Calculated properties

Within G0W0@r2SCAN, Ga3Co (space group P42/mnm, No. 136) is found to have a hot-electron lifetime at 2 eV (G0W0) of 7.3 fs, a mean free path for inelastic scattering of 2 eV electrons at the G0W0 level of 5.1 nm, a mean free path for inelastic scattering of 5 eV electrons at the G0W0 level of 2.2 nm, a G0W0 quasiparticle lifetime of holes 2 eV below the Fermi level of 7.4 fs and a G0W0 hole inelastic mean free path at 2 eV of 0.7 nm.
Within G0W0@r2SCAN, Zr4YN4 (space group I4/m, No. 87) is found to have a hot-electron lifetime at 2 eV (G0W0) of 7.6 fs, a mean free path for inelastic scattering of 2 eV electrons at the G0W0 level of 3.29 nm, a mean free path for inelastic scattering of 5 eV electrons at the G0W0 level of 0.6 nm, a G0W0 quasiparticle lifetime of holes 2 eV below the Fermi level of 4.3 fs and a G0W0 hole inelastic mean free path at 2 eV of 1.6 nm.